Calculated properties

ωB97M-V//ωB97X-D3(BJ) predicts that the unimolecular decomposition of HfHCl3(g) to HfCl3(g) and H(g) (remark: not checked against measurements) has a 0 K bond dissociation energy of 3.28 eV.

B2GP-PLYP-D3(BJ)//ωB97X-D3(BJ) gives the gas-phase dissociation SiEtF → SiF + C2H5 (remark: not checked against measurements) a 0 K bond dissociation energy of 2.94 eV.

ωB97M-V//ωB97X-D3(BJ) predicts that bond breaking in a free AgBr molecule to give neutral Ag and Br atoms (remark: not checked against measurements; includes a large, rough spin-orbit shift) has a 0 K bond dissociation energy of 2.86 eV.

PBE0-D3(BJ)//ωB97X-D3(BJ) gives the gas-phase dissociation AlMe2Br → AlMe2 + Br (remark: not checked against measurements) a 0 K bond dissociation energy of 4.48 eV.